First-principles data

## gold(I) sulfide (Au2S) (Pn-3m)
r²SCAN results
optical dielectric constant: 6.76
ε_ion: 0.13
optical index n: 2.60
n_max − n_min: 0.000
R (below E_g): 0.198
electronic part of the polarisability (α_el): 11.6 Å³ per formula unit

## BaMnF5 (P2_12_12_1)
HSE results
optical dielectric constant: 2.45
optical index n: 1.57
n_max − n_min: 0.030
R (below E_g): 0.049
electronic part of the polarisability (α_el): 7.76 Å³ per formula unit

## Dy(H2PO2)3 (C2/m)
HSE results
optical dielectric constant: 2.50
optical index n: 1.58
n_max − n_min: 0.049
R (below E_g): 0.051
electronic part of the polarisability (α_el): 15.8 Å³ per formula unit

## Cs3Mo2Cl9 (P6_3/mmc)
HSE results
optical dielectric constant: 3.05
optical index n: 1.75
n_max − n_min: 0.083
R (below E_g): 0.074
electronic part of the polarisability (α_el): 39.6 Å³ per formula unit

## Rb2BiWO4(PO4) (Ibca)
HSE results
optical dielectric constant: 2.92
optical index n: 1.71
n_max − n_min: 0.058
R (below E_g): 0.068
electronic part of the polarisability (α_el): 21.3 Å³ per formula unit

## β-Gd2B4O9
HSE results
optical dielectric constant: 3.36
optical index n: 1.83
n_max − n_min: 0.040
R (below E_g): 0.086
electronic part of the polarisability (α_el): 14.9 Å³ per formula unit

## AgSnAsS4 (Imma)
r²SCAN results
remark: has imaginary modes
optical dielectric constant: 9.84
optical index n: 3.14
n_max − n_min: 0.214
R (below E_g): 0.267
electronic part of the polarisability (α_el): 27.7 Å³ per formula unit
highest polar LO phonon frequency: 333 cm⁻¹

## Ta2NbO7F (Cmmm)
HSE results
optical dielectric constant: 4.95
optical index n: 2.23
n_max − n_min: 0.419
R (below E_g): 0.144
electronic part of the polarisability (α_el): 18.0 Å³ per formula unit